At the r2SCAN + one-dimensional multiphonon theory with HSE06 coupling level, the vacancy–boron complex (V$_{Ge}$–B$_{Ge}$) in zinc-blende SiGe (ordered alloy, total magnetic moment 1 μB for q = 0 and 0 μB for q = -1) (remark: the same atoms are lower as another defect; the spin is unsure; a lower electronic state was found; the carrier changes its orbital on the way; from an extrapolated curve; near or past the s-wave limit, so it only shows fast capture; such values missed their lab check badly, and real capture can be far faster) shows a direct multiphonon hole capture cross-section at 300 K, charge state -1 of 1.8e-13 cm².
According to LAK on r2SCAN geometries, an H atom (neighbours Ga at 1.60 Å (which has 4 O); nearest O at 2.42 and 2.57 Å; H at 1.53 Å) at two interstitial H from a split H2 (charge 0; as one H on metal and a hydroxyl; the metals nearest to either H are Ga at 1.6 Å, Ga at 2.4 Å, Ga at 2.5 Å, Zn at 2.8 Å and Ga at 3.0 Å) in amorphous Ga-Zn oxide (Ga:Zn = 5:1) (remark: such values missed their lab check, which had only other elements; a learned potential made the glass) has a ²H quadrupolar coupling constant (C_Q) of 0.068 MHz and a quadrupolar asymmetry of 0.13.
According to PBEsol ΔSCF on r2SCAN+rVV10 geometries, a surface Al atom (bonded to 5 O, and to Cl of the adsorbate; 1.6 Å below the adsorbate-free surface's top heavy atom) beside reacted HCl (split into Cl (on Al) and H (on O)) on hydroxylated α-Al2O3(1-102), with 4.1 terminal OH and 4.1 bridging OH per nm² (coverage 0.82 per nm²) (remark: its lab check passed, but had no case like this; other products may be lower) has an Al 2p3/2 core-level shift with respect to the substrate line of 0.42 eV.
According to DFT (PBEsol), Si randomly substituted for Al in nickel monoaluminide [Pm$\bar{3}$m] (Al-site fraction 50%, overall site fraction 25.0/100) has a typical Al–Al nearest-neighbor distance of 2.77 angstrom, a typical shortest Al–Si distance for each Al atom of 2.76 angstrom, a typical shortest Al–Ni distance for each Al atom of 2.44 angstrom, a typical Si–Si nearest-neighbor distance of 2.83 angstrom, a typical shortest Si–Ni distance for each Si atom of 2.35 angstrom and a typical Ni–Ni nearest-neighbor distance of 2.65 angstrom.
According to PBEsol on HSE06 geometries, Y on Hf's site next to interstitial Cu in monoclinic HfO2 [P21/c] (charge +1, spin 1/2, about C1 symmetry) has a combined contribution of all copper atoms to the net spin magnetisation of 0.51 electrons, a combined contribution of all hafnium atoms to the net spin magnetisation of 0.00 electrons, a combined contribution of all oxygen atoms to the net spin magnetisation of 0.50 electrons and a combined contribution of all yttrium atoms to the net spin magnetisation of 0.00 electrons.
According to PBEsol ΔSCF on r2SCAN geometries, Tc on Ga's site in wurtzite GaN [P63mc] (charge 0, atom: N with 3 Ga at 1.94 to 1.95 Å and 1 Tc at 2.00 Å, 2.0 Å from the defect) (remark: such values missed their lab check) has a ΔBE(N 1s) vs. defect-free bulk of 0.01 eV.
According to ωB97M-V//r2SCAN+rVV10, the reaction Ga* + 3 F* + Si(CH3)3(OCH3)(g) → GaF2(OCH3)(g) + SiF(CH3)3(g) at the added Ga atom (originally bonded to 6 F) on GaF$_3$(01$\bar{1}$2) + 1 GaF$_3$ unit (surface unit cell of 2.01 nm²) (remark: r2SCAN+rVV10 missed its lab check on which materials etch) has a total reaction energy per atom removed of 2.49 eV.
According to LAK with a full core hole on r2SCAN geometries, an O atom (neighbours Zn at 1.95 Å (which has 4 O), In at 2.07 Å (5 O), In at 2.14 Å (6 O), In at 2.25 Å (5 O); 2.55 Å from the defect) at an O vacancy (charge 0; the missing O was bonded to 3 In and 1 Zn; nearest metals Zn at 1.6 Å, In at 2.0 Å, In at 2.0 Å, In at 2.9 Å and In at 3.1 Å) in amorphous In-Zn mixed oxide with a molar In-to-Zn ratio of 1:1 (spectral broadening 1 eV, measured ZnO peak used as the energy calibration standard) (remark: such values missed their lab check; a learned potential made the glass) has an energy position of peak 5 of 5 in the O K-edge X-ray absorption near-edge structure of 547.2 eV.
At the r2SCAN with HSE06 band edges level, phosphorus on the zinc site (P$_{Zn}$) in zinc-blende ZnS [F$\bar{4}$3m] (chemical potentials referenced to the elemental phases) (remark: not checked against measurements) shows a formation energy with the Fermi level at midgap of 4.20 eV and a preferred defect charge q with the electron chemical potential at mid-gap of 1 e.
At the DFT (PBEsol) level, diffusion of the interstitial Al along the Σ3 (111)[1-10] symmetric tilt grain boundary in rock-salt TiN (remark: not checked against measurements) shows a migration activation energy E$_a$,m parallel to [1$\bar{1}$0] of 1.65 eV, a migration activation energy E$_a$,m parallel to [11$\bar{2}$] of 1.65 eV, an excess migration barrier over bulk for the easiest direction of -0.23 eV and a migration barrier in the easiest direction minus the bulk's, plus the segregation energy of -0.40 eV.
According to rev-vdW-DF2, Ru(C6H6)(tmm) adsorbed on Ru(0001) precovered with 3.1 tmm per nm² (1.59 nm² cell, tmm: trimethylenemethane) (remark: this method missed its lab check on clean surfaces) has a surface binding energy of the adsorbate, E$_b$ (negative if bound) of -0.54 eV.
According to PW6B95-D3(BJ)//ωB97X-D3(BJ), the gas-phase ligand exchange Rh(C2H4)2(acac) + Si2H6 → RhH(C2H4)2 + CH3C(O)CHC(CH3)OSiH2SiH3 (acac: acetylacetonate) (remark: not checked against measurements; the saddle lies below the separated products) has an enthalpic barrier at 298 K from infinitely separated reactants along the singlet reaction path of 76.9 kJ/mol.
At the r2SCAN on HSE06 geometries level, Co on Hf's site in HfZrO4 [Pc] (polar orthorhombic phase, Hf and Zr in alternate (001) planes, charge -1, spin 2, about C1 symmetry, nucleus: O with 1 Co at 1.86 Å, 1 Hf at 2.19 Å and 1 Zr at 2.23 Å, 1.86 Å from the atom with the most spin) shows a C$_Q$(¹⁷O) of -2.03 MHz and a Voronoi spin population of the atom of 0.310 electrons.
At the r2SCAN ΔSCF level, a Hf atom (bonded to 4 O at 2.01 to 2.10 Å, 1 H at 2.29 Å and 1 N at 2.43 Å; bonded to the added H; 2.5 Å into the monoclinic HfO2(001) from the electrode's outer plane) at interstitial H (1.8 Å into the monoclinic HfO2(001) from the electrode's outer plane) in a stack of monoclinic HfO2(001) between TaN(001) electrodes (remark: atoms' shifts narrowly missed their lab check; one small model of the interface; the stack has a lower, rebuilt form; a final state screened by an electron from the metal, up to 1 eV under the poorly screened one; the oxide's binding energies are probably too high) shows a Hf 4f BE shift vs. HfF$_4$(g) (solid from E$_F$, gas from E$_{vac}$) of -7.86 eV.
At the rev-vdW-DF2 level, an ordered monolayer of the carboxylic acid C3H6O2 (R-COOH → RCOO* + ½ H2, R = ethyl) on clean iridium (111) surface (surface density 4.49 molecules per nm², 2 in each cell) shows a number of adsorbate–surface bonds averaged over the molecules of 2 per molecule and a bond length ⟨r(O_mol–Ir_surf)⟩ of 2.11 angstrom.
At the DD-RSH-CAM level, lithium on the yttrium site (Li$_{Y}$) in rhombohedral yttrium oxyfluoride (remark: this charge state isn't settled) shows a d$_{min}$(Li–F), q = +1 of 1.95 angstrom, a magnitude of the Li displacement from its lattice site for defect charge +1 of 0.84 angstrom, a d$_{min}$(Li–O), q = 0 of 1.94 angstrom, a magnitude of the Li displacement from its lattice site for defect charge 0 of 0.48 angstrom, a d$_{min}$(Li–O), q = -2 of 1.98 angstrom and a magnitude of the Li displacement from its lattice site for defect charge -2 of 0.42 angstrom.